Computed values

r²SCAN+U predicts that Cu2PdO3 in C2/c has a magnetic moment of 0.00 μB per atom. Meep, on r²SCAN with the gap of HSE06 predicts that gallium vanadate (GaVO4) in Cmcm, no. 63 has a wire-grid extinction ratio at 193 nm of 30.9 dB and a wire-grid transmittance at 193 nm of 25 %. r2SCAN gives zinc metaborate (ZnB2O4) in I-4, no. 82 a bulk modulus of 201 GPa. r2SCAN gives YAg3OCl4 in P4/nmm a density of 5.16 g/cm³, an energy above competing phases of 20 meV/atom and a cohesive energy of 3.86 eV/atom. r2SCAN gives tungsten trioxide (WO3) in R-3c, no. 167 a density of 7.37 g/cm³, an energy above competing phases of 40 meV/atom and a cohesive energy of 6.40 eV/atom. Measurements on WO3 (P21/c) find a density of 7.16 g/cm³ and a cohesive energy of 6.3217 eV per atom (atomisation enthalpy at 298 K). r2SCAN predicts that Ti2Ru4BeSi in I41/amd has a highest zone-centre line's slope with pressure of 3.41 cm⁻¹ per GPa, a highest zone-centre line's Grüneisen parameter of 2.17, a highest Raman-active line's slope with pressure of 3.26 cm⁻¹ per GPa, a least Grüneisen parameter of a zone-centre line above 50 cm⁻¹ of 1.31, a bulk modulus under hydrostatic pressure of 241 GPa and a highest vibration at Γ, without the longitudinal shift of 378 cm⁻¹. r2SCAN predicts that Tb2BeGe2 in P4/mbm has a shear modulus of 46 GPa and a Young's modulus of 117 GPa. r2SCAN predicts that calcium metaniobate (CaNb2O6) in P-3, no. 147 has a density of 4.46 g/cm³, an energy above competing phases of 36 meV/atom and a cohesive energy of 6.63 eV/atom. As measured, CaNb2O6 (orthorhombic, Pbcn) has a density of 4.78 g/cm³ (single crystal, X-ray density, X-ray diffraction). r2SCAN predicts that Co3 Fe2 in I4/mmm, no. 139 has a bulk modulus of 202 GPa. r2SCAN gives beryllium sulfide (BeS) in P63mc, no. 186 a calculated band gap of 4.08 eV. Experiment gives BeS (F-43m) a band gap of 5.5 eV. r2SCAN gives C2 Mg2 O3 Si2 in P-3m1, no. 164 (temperature: 300, grain: 20) a lattice thermal conductivity along c at 300 K by the Boltzmann equation in r2SCAN of 27.61 W/(m K). r2SCAN predicts that Zr2CN in R-3m has a bulk modulus of 247 GPa. HSE06 gives Ge1 Ir2 Te3 in P21, no. 4 a calculated least direct gap of 0.89 eV. r2SCAN gives Heusler Ru2TaAl in Fm-3m a bulk modulus of 261 GPa. phonons alone in r²SCAN, at 300 K gives Bi1 Rh1 Sm1 in Pnma, no. 62 a mean free path of electrons at 300 K in r2SCAN of 3.4 nm. rev-vdW-DF2 predicts that P8 Pd5 S2 in P21/c, no. 14 has a calculated band gap of 0.49 eV. r²SCAN+rVV10 gives KSn3OsF3 in Pm-3m a magnetic moment of 0.00 μB per atom. HSE06 gives Dy3 O6 Y1 in Ia-3, no. 206 (remark: 4f moments left out) a magnetic moment of 0.00 μB per atom. PBEsol predicts that Be1 Co3 Si4 in I-4m2, no. 119 has a calculated band gap of 0.00 eV. r2SCAN gives Rh8 Si5 Zn3 in Pm, no. 6 a density of 8.68 g/cm³, a cohesive energy of 5.05 eV/atom and a states at Fermi level of 0.35 per eV per atom. r²SCAN+rVV10 gives Ga3 Mo4 S1 Se10 in P321, no. 150 a formation energy of -0.74 eV per atom. r2SCAN predicts that Ag1 Br1 F3 H1 Sr3 in Pmmn, no. 59 has a volume of 20.1 Å³ per atom. r2SCAN predicts that Ir1 Mg1 Pm1 in P21/m, no. 11 (remark: 4f moments left out) has a magnetic moment of 0.00 μB per atom. r2SCAN gives monoclinic GaAlO3 in C2/m, no. 12 (temperature: 300, grain: 20) a lattice thermal conductivity along c at 300 K by the Boltzmann equation in r2SCAN of 22.83 W/(m K). r²SCAN+rVV10 predicts that Al4 As5 In1(510) in C2221, no. 20 has an ionization energy of 5.56 eV. r²SCAN+U gives Hf1 O8 V3 in Pc, no. 7 (temperature: 300) a share of the heat-carrying phonons' scattering that is by four-phonon collisions at 300 K by the Boltzmann equation in r2SCAN+U of 4.0 % and a free path beyond which half of the heat is carried at 300 K by the Boltzmann equation in r2SCAN+U of 17.8 nm. r²SCAN+D4 predicts that Br2 N4 Se1 Zr4(0001) in R-3m, no. 166 has an ionization energy of 6.02 eV. r2SCAN gives CuGeAsSe in R3m a formation energy of -0.19 eV per atom. r²SCAN+rVV10 predicts that Al2 Mn1 Sb2 Te1 in P3m1, no. 156 (gap: HSE06, wavelength: 248, thickness: 500) has a calculated Kane energy of the transition across the least direct gap of 0.19 eV. Boltzmann equation in r²SCAN predicts that C3 Ge2 Mg6 in C2/m, no. 12 (temperature: 300) has a mean lattice thermal conductivity in r2SCAN at 300 K of 6.9 W/(m K), a lattice thermal conductivity in its worst direction at 300 K by the Boltzmann equation in r2SCAN of 2.91 W/(m K), a ratio of the best direction's lattice thermal conductivity to the worst's at 300 K by the Boltzmann equation in r2SCAN of 3.31, a mean width of the phonons, as a share of their frequency, at 300 K by the Boltzmann equation in r2SCAN of 1.51 % and a share of the lattice thermal conductivity that is tunnelling between modes at 300 K by the Boltzmann equation in r2SCAN of 4.11 %. r²SCAN+rVV10 predicts that Cd3 Hg3 K2 Po1 Te6 in P-6, no. 174 has a calculated band gap of 0.00 eV. strained cells' levels (r²SCAN, without spin-orbit coupling) gives Se2 Te1 in C2, no. 5 an electrons' deformation potential of 3.4 eV.